Simulation summary

| Crystal | Space group | Case | Method | Remark | Change in cell volume [%] |
|---|---|---|---|---|---|
| α-quartz SiO2 | P3221 | at 12 GPa | r2SCAN | - | -17.25 |
| AgCuIn2Te4 | I-4 | at 3 GPa | HSE06 | - | -5.821 |
| zircon-type scandium vanadate | I4_1/amd | pressurized to 6 GPa | HSE06 | - | -3.335 |
| germanium tetrafluoride | I-43m | pressurized to 6 GPa | HSE06+D3 | doubtful: two programs disagree under rVV10 | -24.18 |
| ordered Cd0.25Zn0.75Se0.25Te0.75 | R3m | pressurized to 8 GPa | r2SCAN | - | -11.41 |
| ordered Sn0.4Ge0.6S0.4Se0.6 | R3m | pressurized to 2 GPa | r2SCAN | - | -6.331 |
| YAgO2 | P63/mmc | at 12 GPa | r2SCAN | - | -8.477 |
| Pd3Se2 | R32 | pressurized to 7.5 GPa | r2SCAN | - | -6.232 |
| Ca3PbS4 | P4/mmm | pressurized to 6 GPa | r2SCAN | - | -8.020 |
| B2CO | I-42d | pressurized to 5 GPa | r2SCAN | - | -1.623 |
| Cu2HfP2 | P-3m1 | pressurized to 2 GPa | r2SCAN | - | -1.373 |
| AlB2P3 | P3m1 | pressurized to 8 GPa | r2SCAN | - | -5.593 |
| BiSb3S6 | Cm | at 1 GPa | rVV10 | - | -3.238 |
| zinc sulphide | P6_3mc | pressurized to 5 GPa | r2SCAN | - | -5.471 |
| ordered Mg0.5Cd0.5O | R3m | pressurized to 2 GPa | r2SCAN | - | -1.750 |
| r-boron nitride | R3m | pressurized to 1.5 GPa | r2SCAN+rVV10 | - | -3.276 |